DFT results

With GGA-PBEsol, we obtain for the (100) surface of CdHg2SeTe2 [Cmc21] (20.2 Å film) an E$_{vac}$ − E$_{VBM}$ of 5.09 eV.

Calculations on the point defect Yb$_\text{Y}$ (site 1 of 2) in YSi$_{3}$ [No. 139] (site fraction 1/8) with GGA-PBEsol (remark: doubtful) yield a substitution energy E$_{sub}$ of 0.03 eV.

Calculations on the (110) surface of Hf$_{2}$VZn [No. 123] (t$_{film}$ = 16.2 Å) with PET-OMat-S (machine-learned potential) yield a γ$_{surf}$ of 1.69 J/m2.

With WC, we obtain for K$_{8}$BC$_{7}$ [No. 3] (distant pair) (remark: doubtful: it includes the strain energy of another functional's geometry) a defect pairing energy (negative when pairing is favourable) of 0.000 eV.

With r²SCAN, we obtain for the (100) surface of In2BSb3 [I-4m2] (6.4 Å film) (remark: doubtful) a WF of 4.67 eV.

With optB86b-vdW, we obtain for the point defect C$_\text{Ge}$ (site 8 of 8) in Sn$_{3}$Ge$_{8}$Si [No. 8] (site fraction 1/24) (remark: doubtful: it includes the strain energy of another functional's geometry) a substitution energy E$_{sub}$ of 2.77 eV.

Calculations on Cu substituting for Te (4-fold site) in Ga2Te5 [I4/m] (1 in 20) with r²SCAN yield a substitution energy E$_{sub}$ of 0.74 eV.

With PET-OMat-S (machine-learned potential), we obtain for the neutral point defect V$_\text{Mo}$ in MoPt$_{3}$Ni$_{3}$ [No. 176] (28-atom supercell, referenced to the pure elements) a defect formation enthalpy ΔH$_{f}$ of 2.26 eV.